DFT results

According to r2SCAN, Au2CaGa2 (I4/mmm, tetragonal) has an interband ε2 at 0.5 eV of 53, an interband ε2 at 0.75 eV of 33, an interband ε2 at 1 eV of 23, an interband ε2 at 1.25 eV of 23, an interband ε2 at 1.5 eV of 21 and an interband ε2 at 2 eV of 14.
At the r2SCAN level, Sc3Cu2Al4 (C2/m) shows an E_f of -0.46 eV per atom.